First-principles data

DFT-r2SCAN predicts that oxygen-site selenium in monoclinic zirconium oxide in #14 (on the O site with 4 Zr neighbours at a mean 2.21 Å, net spin 0 μB at charge +4 and 1 μB at charge +3, in a metastable form at charge +3) (remark: it has rearranged away from the named sites; one charge is never the lowest (negative U); the carrier changes its orbital on the way; the host also self-traps holes; such barriers missed their lab check, and real ones can be far lower) has a classical hole capture barrier at charge +3 from the configuration coordinate diagram of 0.00 eV and a Marcus hole-capture barrier, q = +3 of 0.00 eV.
harmonic transition-state theory on optB88-vdW//rev-vdW-DF2 gives the elementary step HI_ad → H_ad + I_ad on the Mo(110) surface in the presence of 12.5 coadsorbed CO per nm² (1.12 nm² cell) (remark: the same calculation in rev-vdW-DF2 missed its lab check on clean surfaces' barriers; the saddle is mainly another motion than the bond's breaking) a log10 of the rate constant of the forward reaction in s⁻¹ at 200 °C of 1.6, a log10 of the rate constant of the forward reaction in s⁻¹ at 300 °C of 3.3, a log10 of the rate constant of the forward reaction in s⁻¹ at 400 °C of 4.5, a lg(k_rev/s⁻¹) at 300 °C, site-normalised, unit coverages of -1.1 and a log10 of the reactive sticking probability at 300 °C, assuming no blocking by the layer of -8.8.
ωB97X-D3(BJ) predicts that the MoH3Cl + SiH4 → MoH4 + SiH3Cl ligand-exchange transition state in the gas phase (triplet path) has an imaginary frequency ν‡ (absolute value) of 265 cm^-1, a r_Mo–Si (extra reactant–reactant bond) of 2.54 Å, a Mayer bond order of the extra molybdenum–silicon bond connecting the two reactant fragments of 0.50, a r_Mo–H (extra reactant–reactant bond) of 2.18 Å, a Mayer bond order of the extra molybdenum–hydrogen bond connecting the two reactant fragments of 0.16 and a net charge of the first reactant fragment from Hirshfeld population analysis of -0.09 e.
HSE06 (partly with r2SCAN force constants) + T-matrix predicts that Y on Si's site in zinc-blende GeSi in F-43m (ordered model, charge +1, Y relaxed off the site) (remark: not checked against measurements; rough, as its electronic state depends on the k-points; the real, disordered material conducts heat much less well) has a lowest-lying phonon scattering resonance frequency, phase-shift derived, sharp or broad of 1.3 THz.
HSE06-D3(BJ)//r2SCAN+rVV10 predicts that the reaction AlMe2(OiPr) → AlMe(OiPr)* + Me* (dissociative adsorption) on bare wz-ZnO(10-10) surface (1.34 nm² cell) (remark: not checked against measurements) has an adsorption energy prior to reaction, negative for binding of -3.31 eV and a reaction energy from separated reactants to product of -3.59 eV.
ωB97M-V/SMD//B3LYP-D4 predicts that F⁻-mediated splitting of SiF3-OSi(OH)3 (SiO2 model cluster) at its Si–O bond under aqueous conditions (6 further explicit waters, etchant at 1 mol/L, associative path) (remark: this method missed its lab check) has an electronic energy of INT3 (adduct) relative to the separated reactants of -111.7 kJ mol⁻¹, a ΔE_elec(separated reactants → TS4, H transfer) of -98.8 kJ mol⁻¹, a relative electronic energy of intermediate 4 (adduct, separated reactants = 0) of -111.8 kJ mol⁻¹, an electronic energy change from the separated reactants to the fifth transition state (silicon–oxygen bond cleavage) of -103.0 kJ mol⁻¹ and an electronic energy ΔE of the product complex referenced to the free reactants of -114.5 kJ mol⁻¹.
ωB97M-V with measured sublimation enthalpies gives the reaction Rh(acac)(cod)(g) + 67/6 O3(g) → Rh(s) + 13 CO2(g) + 19/2 H2O(g) (acac: acetylacetonate, cod: 1,5-cyclooctadiene) (remark: this method missed its lab check) a change in enthalpy on reaction, ΔH, at 298 K of -93.72 eV.
rev-vdW-DF2 predicts that Al(CH3)3 adsorbed on Al-terminated RuAl(100) precovered with 3.1 cyclopentadienyl (Cp) per nm² (1.61 nm² cell) (remark: this method missed its lab check on clean surfaces) has a surface binding energy of the adsorbate, Eb (negative if bound) of -0.66 eV.
HSE06 ΔSCF on r2SCAN+rVV10 geometries predicts that a C atom (in C5H9O2; bonded to 3 H and C; one of 2 alike) of reacted acetylacetone (enol) (turned into C5H9O2 (with H from the slab, on Si)) on α-cristobalite SiO2(101) with 4.9 Si-H per nm² (coverage 0.61 per nm²) (remark: its lab check passed, but had no case like this; other products may be lower) has an EB(C 1s) (adsorbate-free surface E_vac = 0, calibrated to one experimental line) of 290.03 eV.
ωB97M-V//r2SCAN+rVV10 gives the etch reaction CuBr(s) + Hhfac(g) → Cu(hfac)(g) + HBr(g) of bulk CuBr in F-43m (remark: only r2SCAN+rVV10 has a lab check's verdict) a ΔE_overall per atom removed of 2.65 eV.
rev-vdW-DF2//r2SCAN+rVV10 gives the reaction Ta(NMe2)5 → Ta(NMe2)4* + NMe2* (dissociative adsorption) on clean Ge(100)-p(2×2) with buckled dimers (1.28 nm² cell) (remark: not checked against measurements) an adsorption energy prior to reaction, negative for binding of -0.99 eV, a reaction energy from separated reactants to product of -1.44 eV and a product energy referenced to the separated reactants, at the energetically preferred site found of -1.56 eV.
rev-vdW-DF2 gives the band of the Si-O stretch of O bonded to Ga and Si (one mode per cell) at the reacting site before the step O-SiH2(NEt2)* + H2O → O-SiH2(OH)* + HNEt2 (earlier: SiH2(NEt2)2 binds at O-H and loses NEt2 as HNEt2) on a-InGaZnO4 (6.9 OH/nm²) (1.2 nm² cell) (remark: such values missed their lab check in r2SCAN+rVV10; one small patch, and a learned potential made the glass) a wave number (harmonic) of 936 cm^-1.
rev-vdW-DF2 gives the reaction Ru(Me-amd)2(CO)2* → Ru(Me-amd)2(CO)* + CO* on Ru(0001) precovered with 15.7 Zn per nm² (1.59 nm² cell, Me-amd: N,N'-dimethylacetamidinate) a Ru-C bond length in the transition state (breaking bond) of 2.24 Å, a magnitude of the imaginary frequency at the transition state in the rigid-slab approximation of 48 cm^-1, a q_Bader(ads) at the TS of -0.50 e and an E_ZPE(TS) − E_ZPE(IS) of -0.02 eV.
DFT-PBEsol gives Ca-substituted perovskite SrTiO3 (4 Ca on Sr sites per 8 formula units) (one quasi-random cell, (111) film clamped to the lattice of SrRuO3, space group P1) (remark: not checked against measurements) a mean in-plane stress σ∥ (tension positive) of 3.2 GPa and an externally imposed biaxial lattice strain (tension taken as positive) of 0.96 %.
DFT-PBEsol predicts that the band of the antisymmetric Mo-O stretch of O bonded to Mo and Y (2 modes per cell) at the reacting site after the step O-H* + MoO2Cl2 → O-MoO2Cl* + HCl on hydroxylated bixbyite Y2O3(111) surface with 3.1 bridging OH/nm² (1.9 nm² cell) (remark: the product may have lower forms) has an average bond length for the stretching mode of 1.734 Å.
r2SCAN molecular dynamics predicts that the recoil ejection of O from the surface of initially bare TiN(100), then modified (added O: 8.4 per nm²) (kick along the outward normal to the O atom, which has 2 O-Ti bonds to the surface and is outermost, 0.71 nm² cell at 0 K, one trajectory after a recoil of 11.04 eV) has a kinetic energy of O along the surface normal at t = 51.16 fs of 1.65 eV and a kinetic energy of O along the surface normal at t = 62.3 fs of 1.48 eV.
r2SCAN+rVV10 predicts that the reaction Si-O + NH3 → Si-NH2 + H-O of one molecule with one Si-O bond in TiSi2O6 in the amorphous state (at one 1.6 Å bond picked as typical, with the attacked Si bonded to 4 O, and the leaving O to 1 Si and 2 Ti at angles of 100° and 151° to the bond) (remark: this method missed its lab check on reaction energies; a learned potential made the glass; other bonds change too; the search is unsure in glasses with a metal; the attacked bond doesn't fully break; includes a lasting rearrangement of the glass) has a ΔrE relative to the infinitely separated molecule and glass, negative if exoergic of 0.50 eV.
TASK on r2SCAN geometries gives the F-43m phase of ZnTe with N-for-Te substitution at 6.25% of the Te positions (doping level 1.1×10²¹ cm⁻³) (periodic array of neutral dopants, at the undoped r2SCAN+rVV10 lattice, no spin-orbit coupling) (remark: the same calculation in HSE06 missed its lab check) a theoretical carrier-induced bandgap shift at matched hole density (undoped host, uniform neutralising background) of 0.024 eV, an optical bandgap increase of the undoped host with as many holes in a homogeneous neutralizing background of 0.474 eV, a hole optical mass in the jellium-doped pure host at equal carrier density of 0.542 m_e and a bare plasma energy of the undoped host with the same number of holes in jellium of 1.68 eV.
DFT-r2SCAN gives Hf in P63/mmc (in shear on (0001) along [1-100], other stresses relaxed) a volume strain εV under 15.4% applied shear strain of -0.2 %, a volume strain εV under 17.5% applied shear strain of -0.2 % and a volume strain εV under 21% applied shear strain of 0.7 %.
ωB97X-D3(BJ) gives the encounter complex of MoI4 and SiCl2 preceding the gas-phase insertion that yields Mo(SiCl2I)I3 (triplet) a Mo-I bond length (bond that breaks during the reaction) of 2.82 Å, a Mayer bond order of the Mo–I bond broken in the reaction of 0.58, a Mo–Si distance (bond formed in the reaction) of 3.20 Å, a Mo–Si Mayer BO (bond made in the reaction) of 0.07, a Si–I distance (bond formed in the reaction) of 2.59 Å and a Si–I Mayer BO (bond made in the reaction) of 0.87.
transition-state theory with Eckart tunneling on ωB97M-V//ωB97X-D3(BJ) gives the gas-phase abstraction Co(Me-amd)2 + H → Co(CH3NC(CH2)NCH3)(Me-amd) + H2 (Me-amd: N,N'-dimethylacetamidinate) (remark: not checked against measurements) a log10 of the per-collision reaction probability at 100 °C in the high-pressure limit of -6.7, a log10 of the per-collision reaction probability at 200 °C in the high-pressure limit of -5.8, a log10 of the per-collision reaction probability at 300 °C in the high-pressure limit of -5.2 and a log10 of the per-collision reaction probability at 400 °C in the high-pressure limit of -4.7.
DFT-r2SCAN gives interstitial vanadium diffusion in alpha-aluminium oxide in #167 (path: the lowest for long-range travel along one line, charge +2) (remark: the supercell may bias an open shell's anisotropy; not checked against measurements) a minimum eigenvalue of ΔPij = Pij(saddle) − ⟨Pij(ground state)⟩, averaged over orientations, P being the elastic dipole tensor (positive for expansion) of 2.2 eV, an intermediate principal component of the activation elastic dipole, saddle point minus orientation-averaged ground state (positive if it expands the crystal) of 9.9 eV and a highest principal value of the activation elastic dipole tensor (saddle point minus orientation-averaged ground state, positive for expansion) of 22.6 eV.
r2SCAN+rVV10 predicts that the reaction Ga-O + NH3 → Ga-NH2 + H-O of one molecule with one Ga-O bond in Ga2O3 in the amorphous state (at one 2.01 Å bond picked as typical, with the attacked Ga bonded to 6 O, and the leaving O to 3 Ga at angles of 112° and 136° to the bond, before the molecule comes) (remark: a learned potential made the glass) has a net Bader charge of the gallium atom under attack of 2.02 e and a Bader charge q(O) of the leaving atom of -1.30 e.
LAK on r2SCAN geometries gives SrTiO3 in the cubic Pm-3m structure with 12.5% of the Ti atoms replaced by Hf (2.1×10²¹ cm⁻³) (periodic array of neutral dopants, at the undoped r2SCAN lattice, no spin-orbit coupling) (remark: not checked against measurements; forms that distort the whole host were lower) a no. of free carriers per dopant (host conduction or valence band) of 0.00.